Computed values

| Formula | Symmetry | System | Functional | Result |
|---|---|---|---|---|
| NaLiZnO2(100) | C2/m, No. 12 | d_slab = 10.5 Å | LDA | ionization potential 4.3 eV |
| V3Cr5 | Im-3m, No. 229 | - | GGA-PBEsol | density of states within about 0.4 eV of the Fermi level 0.773 states/eV per atom |
| KAs2(110) | C2/m, No. 12 | d_slab = 13.7 Å | GGA-PBEsol | ionization potential 3.9 eV |
| CdHg3Te4 | I-42m, No. 121 | - | GGA-PBEsol | elastic constant C44 20.47 GPa; Poisson's ratio (Hill average) 0.349; longitudinal speed of sound in a polycrystal 2.869 km/s; transverse speed of sound in a polycrystal 1.383 km/s; elastic Debye temperature 142.1 K |
| UHg2 | P6/mmm, No. 191 | - | TASK | magnetic moment 1.2 μB/atom |
| ZrAuCu3Ni | R3m | - | r²SCAN | density 10.93 g/cm³; mean distance to the nearest neighbour 2.563 Å; lattice constant a 4.878 Å; lattice constant c 11.89 Å; mean distance from Cu to its 6 nearest neighbours 2.436 Å; mean distance from Ni to its 6 nearest neighbours 2.431 Å |
| Ir3CuAl4(110) | P4/mmm, No. 123 | d_slab = 4.2 Å | r²SCAN | surface energy 2.0 J/m2 |
| Ti4O5 | I4/m | Cd substituting for Ti, 1 in 16 | r2SCAN+SOC | density of states within about 0.4 eV of the Fermi level 0.389 states/eV per atom |